Crystal; Space group; System; Method; Remark; Result
amorphous Ga-Zn mixed oxide with a molar Ga-to-Zn ratio of 1:5; -; "Ga atom (neighbours O at 1.87, 1.95 and 1.97 Å; H at 1.77 Å; nearest metal Zn at 2.71 Å; 1.63 Å from the defect) with the most spin in its sphere at an O vacancy holding one H (charge 0; as H on metal; the missing O was bonded to 1 Ga and 3 Zn; nearest metals Ga at 1.6 Å, Zn at 2.0 Å, Zn at 2.1 Å, Zn at 2.8 Å and Ga at 3.2 Å)"; HSE06 on r2SCAN geometries; "not checked against measurements; a learned potential made the glass; this method's Ga and In couplings were 30 to 70% too small in two measured radicals; the isotropic part lacks core polarization; this form is never the stable one in HSE06"; "isotropic hyperfine parameter for ⁶⁹Ga 1297 MHz; ⁶⁹Ga hyperfine tensor eigenvalue closest to zero 1239 MHz; ⁶⁹Ga HFC tensor principal value of intermediate magnitude 1245 MHz; largest-magnitude principal component of the gallium-69 hyperfine interaction 1406 MHz"
(001)-(2×1) surface of Si, clean away from the reaction site; -; "reaction BH2* → BH* + H* (decomposition of an adsorbed fragment; the group's H moves to a surface Si atom that is three or more bonds from its site, and its B atom bonds to a surface Si atom that is two bonds from its site) at the two atoms of one dimer (Si-BH2 and Si-H), 2.36 nm² cell"; r2SCAN+rVV10; "a bare dimer is flat rather than buckled in some state; a structure isn't fully relaxed; its electronic state is in doubt; the surface rearranged as it relaxed"; "transition-state interatomic distance of the H–Si bond made in the reaction 1.68 angstrom; transition-state interatomic distance of the B–Si bond made in the reaction 3.66 angstrom; TS bond length of the B–H bond that is cleaved 1.86 angstrom; lower bound on the imaginary frequency of the transition state 1101 cm-1"
cubic CoSi2 (cobalt disilicide); Fm-3m; manganese at the silicon position; PBEsol on r2SCAN geometries; -; Mn site moment, m(Mn) 1.50 μ_B
a-InGaZnO4 obtained at a quenching rate of 270 K ps⁻¹; -; "In atom (neighbours O at 2.08, 2.09, 2.14, 2.17 and 2.24 Å; nearest metal Ga at 3.04 Å), defect-free, quenched sample 8"; HSE06 ΔSCF on r2SCAN geometries; "not checked against measurements; a learned potential made the glass"; In 3d core-level shift (CLS) from the mean In binding energy in the pristine film 0.58 eV
RuCl2(CO)3(a) + SiH3(a) → RuCl(CO)3(a) + SiH3Cl(a) step at the ruthenium/silicon-terminated (110) plane of RuSi with the CsCl crystal structure; -; -; rev-vdW-DF2; this method puts whole depositions too far uphill; surface reaction energy ΔE, each adsorbate in its own cell -0.49 eV
hexagonal TaSi2 (tantalum disilicide); P6222; native tantalum interstitial; RPBE; not checked against measurements; effective E_f of the defect in stoichiometric material at 300 °C 6.61 eV
clean C54-TiSi2(001); -; "tetrakis(dimethylamido)hafnium adsorbed on a full inhibitor layer of 3-hexyne (bound by hexyne → C6H9* + H*; 2.6 per nm²), 1.57 nm² cell"; rev-vdW-DF2//r2SCAN+rVV10; "not checked against measurements; the slab has a lower form"; molecular adsorption energy, E(surface + molecule) − E(surface) − E(molecule) -0.54 eV
the reaction CCHCHCHC* + O* → CCHCHCC* + OH* on Ru(10-15); -; -; harmonic transition-state theory on r2SCAN+rVV10//rev-vdW-DF2; the same calculation in rev-vdW-DF2 missed its lab check on barriers; "common logarithm of the rate constant of the forward reaction in s⁻¹ per site, at 200 °C and unit coverages -5.9; common logarithm of the rate constant of the forward reaction in s⁻¹ per site, at 300 °C and unit coverages -2.5; common logarithm of the rate constant of the forward reaction in s⁻¹ per site, at 400 °C and unit coverages -0.2; log10 kb (s⁻¹ per site, unit coverages) at 300 °C 1.7"